Computed values

ScWN3 in P21/m, at 300 K by r2SCAN → median heat-carrier MFP 88 nm, thermal-conductivity-weighted median phonon group velocity 3.1 km s⁻¹, median relaxation time τ of the heat carriers 24 ps
YbOBr in P4/nmm, at 300 K by r²SCAN+rVV10 → median heat-carrier MFP 11 nm, thermal-conductivity-weighted median phonon group velocity 2.2 km s⁻¹, median relaxation time τ of the heat carriers 6.0 ps
hexagonal Gd2O3, at 600 K by r2SCAN → median heat-carrier MFP 4.4 nm, thermal-conductivity-weighted median phonon group velocity 3.0 km s⁻¹, median relaxation time τ of the heat carriers 1.8 ps
ZnPdTeO6 in P-31c, at 300 K by r2SCAN → median heat-carrier MFP 39 nm, thermal-conductivity-weighted median phonon group velocity 3.2 km s⁻¹, median relaxation time τ of the heat carriers 12 ps
YAsS4 in P-1, at 600 K by r²SCAN+rVV10 → median heat-carrier MFP 14 nm, thermal-conductivity-weighted median phonon group velocity 2.0 km s⁻¹, median relaxation time τ of the heat carriers 6.7 ps
SrAs2O6 in P-31m, at 600 K by r2SCAN → median heat-carrier MFP 12 nm, thermal-conductivity-weighted median phonon group velocity 3.5 km s⁻¹, median relaxation time τ of the heat carriers 4.2 ps
Lu2MgS4 thiospinel, at 600 K by r2SCAN → median heat-carrier MFP 63 nm, thermal-conductivity-weighted median phonon group velocity 2.2 km s⁻¹, median relaxation time τ of the heat carriers 27 ps
γ-LiBO2, at 600 K by r2SCAN → median heat-carrier MFP 23 nm, thermal-conductivity-weighted median phonon group velocity 6.1 km s⁻¹, median relaxation time τ of the heat carriers 3.2 ps